At the HSE06 level, orthorhombic SiB<sub>2</sub>O<sub>5</sub> (space group P2<sub>1</sub>2<sub>1</sub>2<sub>1</sub>) shows a calculated band-gap energy of 8.4 eV.
According to r²SCAN with the coupling to phonons, cubic ScTc<sub>2</sub> (space group Fd-3m) has an electronic specific heat coefficient γ calculated with r2SCAN of 14.01 mJ/(mol K²).
At the r²SCAN+U level, orthorhombic PbCu<sub>2</sub>MoO<sub>6</sub> (space group Pbca) shows a largest atom-resolved magnetic moment of 0.65 Bohr magnetons, a μ<sub>0M</sub> of 0.00 T and a ferromagnetic stabilization energy relative to the lowest competing magnetic order of -4 meV per magnetic atom.
According to r²SCAN+U, CoTiTa2O8 (space group Immm) has a cell volume per atom of 11 Å³ per atom.
According to r2SCAN, monoclinic La<sub>2</sub>Co<sub>2</sub>Al (space group C2/c) has an E<sub>form</sub> of -0.1 eV/atom.
According to r2SCAN, a (10-10)-oriented trigonal ordered Ge<sub>0.125</sub>Si<sub>0.875</sub>O<sub>2</sub> surface (space group P3<sub>1</sub>21) (remark: perhaps lowered by a distortion) has a γ<sub>surf</sub> of 2.2 J m⁻².
According to Boltzmann equation in r²SCAN+rVV10, trigonal In<sub>2</sub>VTe<sub>4</sub> (space group P-3m1) (remark: without scattering by spins) has a κ<sub>L</sub> anisotropy (max/min) at room temperature from the r²SCAN phonon BTE of 7.23, a lattice thermal conductivity along the least conductive direction at room temperature (BTE, r2SCAN) of 1.13 W/m·K and a mean phonon thermal conductivity κ<sub>ph</sub> at room temperature calculated using r2SCAN with van der Waals corrections of 5.8 W/m·K.
According to r2SCAN, triclinic BaSr<sub>7</sub>Si<sub>4</sub>O<sub>16</sub> (space group P1) has a cell volume per atom of 14 Å³ per atom.
At the Meep, on r²SCAN+rVV10 with the gap of G0W0 from r²SCAN level, tetragonal MgIn<sub>2</sub>Te<sub>4</sub> (space group I-4) (gap: G0W0, wavelength: 248, period: 100, width: 30, height: 150) shows a wire-grid polarisation extinction ratio for 248 nm light of 49.1 dB and a wire-grid polarizer transmittance at 248 nm of 40 %.
According to r²SCAN+rVV10, trigonal Na<sub>2</sub>LiCl<sub>2</sub> (space group P-3m1) has a net magnetic moment μ of 0.0 Bohr magnetons per atom.
At the r2SCAN level, famatinite In<sub>0.25</sub>Ga<sub>0.75</sub>As shows an E<sub>form</sub> of -0.4 eV/atom.
According to r2SCAN, monoclinic Ni<sub>2</sub>OsIr<sub>2</sub> (space group C2/m) has a bulk elastic modulus of 329 GPa.
At the r2SCAN level, monoclinic NiCrO<sub>2</sub> (space group C2/m) shows a calculated band-gap energy of 0.6 eV.
According to r2SCAN, rhombohedral Sc<sub>2</sub>Al<sub>4</sub>WO<sub>12</sub> (space group R-3) has a net magnetic moment μ of 0.0 Bohr magnetons per atom.
According to Boltzmann equation in r²SCAN+rVV10, CuPt-type In<sub>0.5</sub>Ga<sub>0.5</sub>As (temperature: 300) has a mean phonon thermal conductivity κ<sub>ph</sub> at room temperature calculated using r2SCAN with van der Waals corrections of 19.5 W/m·K, a lattice thermal conductivity along the least conductive direction at room temperature (BTE, r2SCAN) of 17.61 W/m·K, a κ<sub>L</sub> anisotropy (max/min) at room temperature from the r²SCAN phonon BTE of 1.16, an average phonon broadening relative to mode frequency at room temperature from the BTE with the r2SCAN functional of 0.80 % and a wave-like tunneling fraction of the lattice thermal conductivity at room temperature from the Boltzmann transport equation with r2SCAN of 0.34 %. Experiment gives In0.5Ga0.5As (alloy, F-43m) a thermal conductivity of 0.05 W/(cm K), or 5 W/(m K) (polycrystal, lattice part, minimum of the alloy series).
At the r2SCAN level, hexagonal Hf<sub>2</sub>ZrB<sub>4</sub>P (space group P-6m2) shows a shear elastic modulus of 186 GPa and an elastic modulus of 434 GPa.
At the r²SCAN+rVV10 level, monoclinic AgCdInS<sub>3</sub> (space group Cm) shows a shear elastic modulus of 14 GPa and an elastic modulus of 38 GPa.
At the r²SCAN+rVV10 level, Ir2Te5 (space group Pbcn) shows an E<sub>form</sub> of -0.3 eV/atom.
According to r2SCAN, tetragonal Zn<sub>2</sub>GeSe<sub>4</sub> (space group I-42m) has an E<sub>form</sub> of -0.6 eV/atom.
At the r2SCAN level, tetragonal RbNaMgSb (space group P4/nmm) shows a reflectivity difference ΔR between polarisations at λ = 555 nm of 33 points.
At the r²SCAN+rVV10 level, the (10-10) surface of wurtzite GaSb (space group P63mc) shows a γ<sub>surf</sub> of 0.6 J m⁻².
According to r²SCAN+DMFT at 600 K with a fixed double counting, paramagnetic, with an assumed rate for phonons, orthorhombic CrMnSi<sub>4</sub> (space group Cmmm) (double counting: fixed, bands: r2scan, kelvin: 600) (remark: with mostly assumed scattering) has a DMFT-calculated specific electrical resistance at 600 K of 120 micro-ohm cm.
At the r²SCAN+rVV10 level, a (11-20)-oriented trigonal InAl<sub>2</sub>Sb<sub>3</sub> surface (space group P3m1) shows an ionisation energy of 5.0 eV.
At the r2SCAN level, BaMgPt2O6 (space group Pnma) shows a bulk elastic modulus of 134 GPa.